Simulation summary

Task: estimate the RPBE result for Lu₂MoTc₃ (P6₃/mmc) (remark: +2.36 eV on another face).
Answer: adsorption energy of H less that of S by RPBE 2.05 eV